{"compound": "AuCsICl2", "space_group": "Fmmm", "method": "r2SCAN", "remark": "doubtful: it includes the strain energy of another functional's geometry", "mixing enthalpy with respect to I4/mmm CsAuCl3 and I4/mmm CsAuI3 [meV atom⁻¹]": 1.802}